Within DFT (r2SCAN), Hf(SeO3)2 (P21/c) is found to have an electron Fröhlich coupling constant of 3.91, a binding energy of the electron polaron of 214 meV, an electron polaron effective mass of 2.8 m_e, a Fröhlich α (holes) of 5.79 and a mean energy of the longitudinal polar phonons of 52 meV. orthorhombic BaTiOF4 (Pbcm) (at 300 K) was studied in DFT (r2SCAN), where its frequency ω at which the normalized cumulative κ_L reaches 50% equals 57 cm-1 and its frequency ω at which the normalized cumulative κ_L reaches 90% equals 584 cm-1. KCr(C2O4)2·2H2O (C2/m) was studied in r2SCAN+U, where its average phonon frequency of the K atoms equals 100 cm-1, its average phonon frequency of the Cr atoms equals 327 cm-1, its average phonon frequency of the H atoms equals 1672 cm-1, its average phonon frequency of the C atoms equals 950 cm-1 and its average phonon frequency of the O atoms equals 498 cm-1. Electrons in the conduction band of orthorhombic Li3RhH4 (lithium rhodium hydride) (Cmcm) was studied in r2SCAN + SOC (remark: The undoped crystal's own electrons and holes change the coefficient by 10 μV/K or more up to 10¹⁹ per cm³ at 600 K and up to 10¹⁹ at 900 K, and the second set's often at heavier doping and lower temperature too. Those values hang on the gap, and on giving electrons and holes the same relaxation time. r2SCAN usually makes a gap too narrow. HSE06 gives these bands a gap of 1.00 eV), where its (S²σ/τ)_max at room temperature subject to abs(S) ≥ 100 μV/K equals 13 ×10¹⁰ W/(m K² s).